Simulation summary

1. Hf(NH)Cl3 adsorbed on Hf/N-terminated HfN(100): rev-vdW-DF2 (remark: this method missed its lab check) formation energy (against Hf(s), HCl(g), NH3(g) and H2(g)) -9.04 eV
2. As-substituted 2H-MoSe$_2$ (P63/mmc, 2.08% of Se replaced, N_As = 6.7×10²⁰ cm⁻³), layered bulk crystal, periodic neutral dopants, pristine r2SCAN+rVV10 cell, no SOC: r2SCAN on r2SCAN+rVV10 geometries (remark: not checked against measurements) shift of the valence band edge on doping (aligned at the host's cores) 0.081 eV, spectral weight kept by the valence band edge 94 %, share of the valence band edge on As 3.2 %, shift of the conduction band edge on doping (aligned at the host's cores) 0.027 eV, spectral weight kept by the conduction band edge 98 %, share of the conduction band edge on As 0.1 %
3. zirconia (Pca2$_1$, #29), phosphorus atom occupying a zirconium lattice site ($\mathrm{P_{Zr}}$): HSE (remark: this method missed its lab check) highest stable charge 1 e, lowest stable charge -1 e
4. dissociative (e,2e) reaction of gas-phase InCl$_3$(AsH$_3$) leading to neutral InCl$_2$(AsH$_3$) and the Cl⁺ ion: B2GP-PLYP-D3(BJ)//ωB97X-D3(BJ) (remark: not checked against measurements) thermochemical threshold energy at 0 K 16.75 eV
5. half-monolayer (2×1) phase of O in triply coordinated sites on Mo(110), F atom (bonded to 2 Mo of the surface; one of 2 alike) of reacted SF6 (split into F3S (on O) and 3 × F (on Mo)), surface coverage 0.89 nm⁻²: r2SCAN ΔSCF on r2SCAN+rVV10 geometries (remark: its lab check passed, but had no case like this; other products may be lower) core-level F 1s binding energy (from the Fermi level, calibrated to one measured line) 683.97 eV
6. zinc oxide (P6$_3$mc, #186), Sb_O at the (11$\bar{2}$0) prismatic stacking fault, R = 1/2[1$\bar{1}$01], q = -1: r²SCAN (remark: not checked against measurements) segregation energy (on the site nearest the fault plane, negative if bound) -0.838 eV
7. second transition state in the aqueous cleavage of the Si-H bond of Si(GeH3)(SiH3)(OH)-H (a cluster model of SiGe) by HF2⁻, 3 further explicit waters, etchant at 1 mol/L, associative path; at this point: Si-H breaks and H transfer: B3LYP-D4/C-PCM Si-H distance (bond to the leaving group) 1.803 Å, magnitude of the imaginary frequency 316 cm-1
8. Rh (Fm-3m), P on Rh's site at the intrinsic stacking fault on (111): RPBE on r2SCAN geometries (remark: not checked against measurements; a lower structure may be missing) segregation energy (on the site nearest the fault plane, negative if bound) -0.136 eV
9. electron-induced cleavage of a free Ni(CO)$_3$(OH$_2$) molecule into neutral Ni(CO)$_3$, the H$_2$O⁺ fragment ion and 2 outgoing electrons: B2GP-PLYP-D3(BJ)//ωB97X-D3(BJ) (remark: not checked against measurements) thermochemical threshold energy at 0 K 12.91 eV
10. β-gallium oxide (C2/m, #12), arsenic atom occupying an oxygen lattice site ($\mathrm{As_{O}}$), at the O site with 3 Ga neighbors (average distance 1.87 Å), spin moment 1 μB in the +2 charge state and 0 μB in the +1 charge state, with the +2 charge state in a metastable structure: DD-r2SCAN (remark: one charge is never the lowest (negative U)) transition level above valence band (+2/+1) 1.87 eV, transition level below conduction band (+2/+1) 3.67 eV
11. splitting of the germanium–hydrogen bond of Ge(SiH$_3$)F$_2$–H (a cluster mimicking SiGe) by HF dissolved in water, 1 M etchant, 3 more waters treated explicitly, associative channel: r2SCAN-D4/SMD//B3LYP-D4 (remark: this method missed its lab check) Gibbs energy of the reactant complex relative to the separated reactants (25 °C) 21.1 kJ/mol, Gibbs energy of the first transition state relative to the separated reactants (Ge-F forms and H transfer, 25 °C) 16.9 kJ/mol, Gibbs energy of the intermediate relative to the separated reactants (adduct, 25 °C) 15.1 kJ/mol, Gibbs energy of the second transition state relative to the separated reactants (Ge-H breaks and H transfer, 25 °C) 93.5 kJ/mol, Gibbs energy of the product complex relative to the separated reactants (25 °C) -11.8 kJ/mol
12. amorphous SiO2 with 4.1 OH per nm², reaction [C8H10O2Si]H* + RuO4 → [C8H10O2Si]ORuO2(OH)* at a full inhibitor layer of trimethoxy(phenyl)silane (bound by SiPh(OMe)3 + H* → SiC8H11O2* + CH4O; 2.1 per nm²), less one molecule per cell,, 1.45 nm² cell, gas at 10 Pa: transition-state theory on r2SCAN+rVV10 (remark: not checked against measurements; a lower path may exist; one patch of a glass that a learned potential made; the reference layer relaxed to a lower form; the slab has a lower form; with estimated vibrations) Arrhenius activation energy of the reaction from the adsorbed state (250 °C) 0.97 eV, log10 of the prefactor of the reaction from the adsorbed state in s⁻¹ (250 °C) 11.7, log10 of the rate constant of the reaction from the adsorbed state in s⁻¹ (250 °C) 2.4, log10 of the reverse rate constant in s⁻¹ (250 °C) -7.8, log10 of the reaction probability per collision (250 °C) -8.4
13. W(CH$_3$)$_2$* + O* → W(CH$_2$)(CH$_3$)* + OH* step on the (110) surface of W: optB88-vdW//rev-vdW-DF2 (remark: this method puts whole depositions too far uphill) reaction energy (each species adsorbed separately) 1.20 eV
14. the aqueous equilibrium [TaO(OH)3(H2O)2] + C2F3O2⁻ + H⁺ ⇌ [Ta(C2F3O2)(OH)4(H2O)] + H2O, ligand, in any protonation state: trifluoroacetate: r2SCAN-D4/SMD//B3LYP-D4 with no outer waters and a literature proton hydration energy (remark: not checked against measurements, and ωB97M-V/SMD's mean absolute error on binding constants is 8.1 log units) log10 of the equilibrium constant at 25 °C 6.6
15. SiHCl$_3$* dissociation to SiHCl$_2$* + Cl* over the hexagonal MoSi$_2$(10$\bar{1}$1) surface with Si termination: rev-vdW-DF2 (remark: the saddle is mainly another motion than the bond's breaking; further bonds break past the saddle) Cl-Si distance in the transition state (breaking bond) 2.06 Å, magnitude of the transition state's imaginary frequency (rigid slab) 120 cm-1, net Bader charge on the adsorbate in the transition state -0.13 e, zero-point correction to the forward barrier -0.05 eV
16. Li2MgIn (Fm-3m), r2SCAN structure: r2SCAN with spin–orbit coupling ballistic conductance per area (across the (001) plane) 0.613 ×10¹⁵ S/m², ballistic conductance per area (across the (110) plane) 0.635 ×10¹⁵ S/m², ballistic conductance per area (across the (111) plane) 0.657 ×10¹⁵ S/m²
17. tetragonal (P42/nmc) Hf0.5Zr0.5O2 with Ga on 12.5% of the cation sites and compensating vacancies on 3.12% of the O sites, clamped to the polar phase's (001) plane at +2% biaxial strain, in its own lowest orientation, one quasi-random Hf14Zr14Ga4O62 cell: r2SCAN+rVV10 (remark: this method missed its lab check; the tetragonal cell is distorted, and is tetragonal only on average) mean static permittivity (at fixed strain) 27.0, static permittivity normal to the film (at fixed strain, with its fourfold axis in the film's plane) 28.7, lowest principal static permittivity (at fixed strain) 19.1, middle principal static permittivity (at fixed strain) 27.9, highest principal static permittivity (at fixed strain) 33.9
18. Mn adatom on a free-standing 1T-PtSe$_2$ monolayer containing a single top-layer Se vacancy: r2SCAN+rVV10 (remark: this method missed its lab check; the top is a crossing of two electronic states) energy relative to the free atom (at the transition state for passing through) -2.39 eV, energy relative to bulk Mn (at the transition state for passing through) 1.07 eV, energy relative to an adatom on the pristine sheet (at the transition state for passing through) -0.32 eV
19. SrAg$_5$ (P6/mmm, #191): LAK (remark: not checked against measurements) product ρλ of resistivity and mean free path (constant mean free path, along a) 14.6 ×10⁻¹⁶ Ω m², product ρλ of resistivity and mean free path (constant mean free path, along c) 8.03 ×10⁻¹⁶ Ω m², product ρλ of resistivity and mean free path (constant mean free path, averaged over directions) 11.5 ×10⁻¹⁶ Ω m²
20. rutile TiO$_2$ with 1 Ti replaced by Hf in a supercell of 8 formula units, fully strained (101) epi film on IrO$_2$, SG P$\bar{1}$, ideal rutile axes, single domain, 0 K, const. strain: DFT-LDA (remark: the same calculation in r2SCAN+rVV10 missed its lab check; a very soft mode makes the permittivity uncertain normal to the film; for one orientation of the dopants; undoped rutile TiO2 comes out much too soft) mean static permittivity 230, static permittivity normal to the film 341, static permittivity along a 286, static permittivity along b 171, static permittivity along c 232
21. aqueous-phase hydrolysis by H2O of the Si–N bond of the SiO_xN_y model cluster Si(OSiH$_3$)(NH$_2$)$_2$-NHSiH$_3$, in neat water with 3 additional explicit waters, associative route: ωB97M-V/C-PCM//B3LYP-D4 (remark: this method missed its lab check) Gibbs energy of the reactant complex relative to the separated reactants (25 °C) 18.6 kJ/mol, Gibbs energy of the first transition state relative to the separated reactants (Si-O forms, 25 °C) 86.5 kJ/mol, Gibbs energy of the first intermediate relative to the separated reactants (adduct, 25 °C) -2.8 kJ/mol, Gibbs energy of the second intermediate relative to the separated reactants (adduct, 25 °C) 49.7 kJ/mol, Gibbs energy of the third intermediate relative to the separated reactants (adduct, 25 °C) 26.6 kJ/mol, Gibbs energy of the fourth transition state relative to the separated reactants (Si-N breaks, 25 °C) 31.2 kJ/mol
22. the aqueous cleavage of the Si-H bond of Si(GeH3)F2-H (a cluster model of SiGe) by F⁻, 3 further explicit waters, etchant at 1 mol/L, associative path: ωB97M-V/SMD//B3LYP-D4 (remark: this method missed its lab check) electronic energy of the fourth transition state relative to the separated reactants (Si-H breaks and 3 H transfers) 1.6 kJ/mol, electronic energy of the product complex relative to the separated reactants -152.9 kJ/mol
23. the reaction RuCp2* → Ru(Cp)* + (Cp)* on Al-terminated RuAl(100): RPBE//rev-vdW-DF2 (remark: the saddle is mainly another motion than the bond's breaking; the reactant is unbound in this method, so this means little) activation barrier from the adsorbed reactant 2.08 eV
24. gaseous Hf(C17H29)(C7H7) (C17H29 has SMILES CC(C)c1c[c-](C(C)C)c(C(C)C)c1C(C)C, C7H7 has SMILES C1=CC=C[CH-]C=C1), from the crystal with space group P21/c, 4 formula units per primitive cell, hypothetical packing copied from the Zr analogue: r2SCAN on an unrelaxed geometry taken from a crystal energy of the S = 1 state relative to the S = 0 state 187 kJ/mol